HSE06 ΔSCF on r2SCAN+rVV10 geometries predicts that an F atom (in F5W; bonded to W; F-W 1.90 Å; one of 2 alike) of the adsorbed product of the step O-H* + WF6 → O-WF5* + HF on hydroxylated hexagonal La2O3(0001), with 10.0 OH per nm² (coverage 0.83 per nm²) (remark: not checked against measurements; one of several forms of this termination; the surface is metastable, as it has a lower form; the product may have lower forms; a little less sure, as it converged slowly) has a F 1s binding energy shift relative to F bonded to W in gas-phase WF6 of -5.75 eV.